crystal; space group; functional; result
C12H17N4O6P; Pmn21; r2SCAN+rVV10; "electron effective mass along the c axis 1.6 m_0; electron effective mass along [010] 3.3 m_0"
GaAlS₃; #12; r2SCAN+rVV10; "electron effective mass along [010] 0.56 m_0; electron effective mass in a direction tilted 6 degrees from the a axis 1.2 m_0; me* (6° from c*) 5.3 m_0"